KCaBr3 (R-3) was studied in MS2 (remark: doubtful: it includes the strain energy of another functional's geometry), where its formation energy equals -2.1 eV/atom.

Cs4Cu3AgO4 (Fmm2) was studied in MACE-MPA-0 (machine-learned potential), where its formation energy equals -1.0 eV/atom.